First-principles data

* wurtzite-type Al0.67Sc0.33N substituted with magnesium on 12.5% of the cation sites and compensating nitrogen vacancies on 4.17% of the nitrogen sites, cell and ions relaxed to zero stress, one Al26Sc16Mg6N46 SQS cell, single ferroelectric domain: DFT (LDA) (remark: not checked against measurements) C11 260 GPa, C12 143 GPa, C13 124 GPa, C33 128 GPa, C44 97 GPa
* As-doped wurtzite GaN (2.08% anion substitution), relaxed lattice, Ga48N47As simulation cell, single ferroelectric domain: DFT-HSE06 (remark: not checked against measurements) C11 357 GPa, C12 130 GPa, C13 94 GPa, C33 391 GPa, C44 98 GPa
* polar orthorhombic (Pca21) ZrO2 with Gd on 12.5% of the cation sites and compensating vacancies on 3.12% of the O sites, (001) film at 0% biaxial strain, one quasi-random Zr28Gd4O62 cell, single domain, axis 1 the long one and 3 along the polarization as counted from fluorite: DFT (LDA) (remark: not checked against measurements; a more distorted form of the stress-free polar phase is lower) C11 302 GPa, C22 374 GPa, C33 387 GPa, C23 145 GPa, C13 132 GPa, C12 153 GPa
* polar orthorhombic (Pca21) ZrO2 with Ba on 6.25% of the cation sites and compensating vacancies on 3.12% of the O sites, (001) film at -2% biaxial strain, one quasi-random Zr30Ba2O62 cell, single domain, axis 1 the long one and 3 along the polarization as counted from fluorite: DFT (LDA) (remark: not checked against measurements) C11 401 GPa, C22 315 GPa, C33 346 GPa, C23 121 GPa, C13 135 GPa, C12 178 GPa
* wurtzite Al0.75Sc0.25N carrying Zn on the cation sublattice at 2.08% site occupancy and O on the anion sublattice at 2.08% site occupancy, cell and ions relaxed to zero stress, one Al35Sc12ZnN47O SQS cell, single ferroelectric domain: DFT-r2SCAN (remark: not checked against measurements) C11 325 GPa, C12 143 GPa, C13 127 GPa, C33 250 GPa, C44 103 GPa
* Sc-doped wurtzite AlN with Sc on 16.7% of cation sites, (0001) film, biaxial strain ε = -3%, one Al40Sc8N48 quasirandom cell, no domain walls: DFT (LDA) (remark: not checked against measurements) C11 382 GPa, C12 182 GPa, C13 138 GPa, C33 360 GPa, C44 85 GPa
* HfO2 (polar orthorhombic, No. 29) doped with Sc on 12.5% of cation sites and F on 6.25% of anion sites, zero stress, single Hf28Sc4O60F4 SQS, single domain, axis 1 ∥ long axis, axis 3 ∥ P (fluorite reference): DFT-HSE06 (remark: not checked against measurements) C11 360 GPa, C22 398 GPa, C33 399 GPa, C23 127 GPa, C13 96 GPa, C12 134 GPa
* w-Al0.67Sc0.33N with 18.8% Ti and 6.25% compensating vacancies on the cation sublattice, cell and ions relaxed to zero stress, one Al20Sc16Ti9N48 SQS cell, single ferroelectric domain: DFT-r2SCAN (remark: not checked against measurements) C11 273 GPa, C12 167 GPa, C13 136 GPa, C33 114 GPa, C44 118 GPa
* Pca2₁ HfO2 with 12.5% Sc on cation sites, compensated by vacancies on 3.12% of O sites, (111) film, -2% biaxial strain, Hf28Sc4O62 SQS cell, single domain, axis 1 = long axis, axis 3 ∥ P (fluorite reference): r²SCAN+rVV10 (remark: not checked against measurements) C11 408 GPa, C22 420 GPa, C33 411 GPa, C23 146 GPa, C13 130 GPa, C12 172 GPa
* wurtzite AlN with Lu on 25% of the cation sites, stress-free, one quasi-random Al36Lu12N48 cell, single domain: DFT-HSE06 (remark: not checked against measurements) C11 306 GPa, C12 138 GPa, C13 123 GPa, C33 258 GPa, C44 97 GPa
* wurtzite Al0.75Sc0.25N with Mg on 2.08% of the cation sites and Si on 2.08% of the cation sites, stress-free, one quasi-random Al34Sc12SiMgN48 cell, single domain: DFT-HSE06 (remark: not checked against measurements) C11 331 GPa, C12 146 GPa, C13 128 GPa, C33 250 GPa, C44 106 GPa
* wurtzite AlN alloyed with Ca and Ge at 4.17% and 4.17% of the cation sites, respectively, cell and ions relaxed to zero stress, one Al44Ca2Ge2N48 SQS cell, single ferroelectric domain: DFT-r2SCAN (remark: not checked against measurements) C11 378 GPa, C12 134 GPa, C13 107 GPa, C33 359 GPa, C44 113 GPa
* charge-compensated Gd/Ti co-doped polar orthorhombic Hf0.5Zr0.5O2 (Pca2_1) with Gd on 12.5% and Ti on 6.25% of cation sites and vacancies on 3.12% of O sites, zero stress, single Hf13Zr13Gd4Ti2O62 SQS, single domain, axis 1 ∥ long axis, axis 3 ∥ P (fluorite reference): DFT-PBEsol (remark: not checked against measurements; the polar phase is strongly distorted) C11 337 GPa, C22 371 GPa, C33 368 GPa, C23 127 GPa, C13 110 GPa, C12 139 GPa
* polar orthorhombic (Pca21) ZrO2 with Ge on 6.25% of the cation sites, (111) film at +2% biaxial strain, one quasi-random Zr30Ge2O64 cell, single domain, axis 1 the long one and 3 along the polarization as counted from fluorite: DFT-PBEsol (remark: not checked against measurements) C11 237 GPa, C22 342 GPa, C33 353 GPa, C23 118 GPa, C13 69 GPa, C12 89 GPa
* wurtzite AlN alloyed with B and Lu at 4.17% and 4.17% of the cation sites, respectively, cell and ions relaxed to zero stress, one Al44B2Lu2N48 SQS cell, single ferroelectric domain: DFT-HSE06 (remark: not checked against measurements) C11 388 GPa, C12 141 GPa, C13 117 GPa, C33 365 GPa, C44 117 GPa
* wurtzite AlN alloyed with Mg and V at 4.17% and 2.08% of the cation sites, respectively, cell and ions relaxed to zero stress, one Al45Mg2VN48 SQS cell, single ferroelectric domain: DFT-HSE06 (remark: not checked against measurements) C11 390 GPa, C12 139 GPa, C13 111 GPa, C33 356 GPa, C44 118 GPa
* charge-compensated La/Si co-doped polar orthorhombic Hf0.5Zr0.5O2 (Pca2_1) with La on 12.5% and Si on 6.25% of cation sites and vacancies on 3.12% of O sites, zero stress, single Hf13Zr13La4Si2O62 SQS, single domain, axis 1 ∥ long axis, axis 3 ∥ P (fluorite reference): DFT-PBEsol (remark: not checked against measurements) C11 279 GPa, C22 287 GPa, C33 302 GPa, C23 102 GPa, C13 105 GPa, C12 113 GPa
* Pca2₁ HfO2 with 6.25% Sr on cation sites, compensated by vacancies on 3.12% of O sites, (001) film, -2% biaxial strain, Hf30Sr2O62 SQS cell, single domain, axis 1 = long axis, axis 3 ∥ P (fluorite reference): DFT-r2SCAN (remark: not checked against measurements) C11 410 GPa, C22 358 GPa, C33 393 GPa, C23 136 GPa, C13 132 GPa, C12 174 GPa
* wurtzite GaN alloyed with Zn and Ta at 33.3% and 16.7% of the cation sites, respectively, cell and ions relaxed to zero stress, one Ga24Zn16Ta8N48 SQS cell, single ferroelectric domain: r²SCAN+rVV10 (remark: not checked against measurements) C11 281 GPa, C12 131 GPa, C13 106 GPa, C33 253 GPa, C44 69 GPa
* wurtzite AlN alloyed with Zn and Si at 8.33% and 8.33% of the cation sites, respectively, cell and ions relaxed to zero stress, one Al40Zn4Si4N48 SQS cell, single ferroelectric domain: r²SCAN+rVV10 (remark: not checked against measurements) C11 396 GPa, C12 139 GPa, C13 108 GPa, C33 381 GPa, C44 116 GPa
* ZrO2 in the polar orthorhombic (Pca2₁) phase with anion-site N (3.12%) and compensating vacancies on 1.56% of the O sites, zero stress, Zr32O61N2 supercell, single domain, axis 1 ∥ long axis, axis 3 ∥ P (fluorite reference): DFT-r2SCAN (remark: not checked against measurements) C11 357 GPa, C22 385 GPa, C33 390 GPa, C23 131 GPa, C13 107 GPa, C12 139 GPa
* ZrO2:(Sc,Nb) in the polar Pca2₁ phase, on 3.12% and 3.12% of cation sites respectively, zero stress, single Zr30ScNbO64 SQS, single domain, axis 1 ∥ long axis, axis 3 ∥ P (fluorite reference): r²SCAN+rVV10 (remark: not checked against measurements) C11 370 GPa, C22 385 GPa, C33 373 GPa, C23 124 GPa, C13 107 GPa, C12 143 GPa
* Sc-doped wurtzite GaN with Sc on 45.8% of cation sites, cell and ions relaxed to zero stress, one Ga26Sc22N48 SQS cell, single ferroelectric domain: r²SCAN+rVV10 (remark: not checked against measurements) C11 271 GPa, C12 145 GPa, C13 129 GPa, C33 180 GPa, C44 78 GPa
* Pca2₁ Hf0.5Zr0.5O2 with 12.5% Dy on cation sites, compensated by vacancies on 3.12% of O sites, zero stress, single Hf14Zr14Dy4O62 SQS, single domain, axis 1 ∥ long axis, axis 3 ∥ P (fluorite reference): DFT (LDA) (remark: not checked against measurements) C11 353 GPa, C22 391 GPa, C33 393 GPa, C23 142 GPa, C13 134 GPa, C12 160 GPa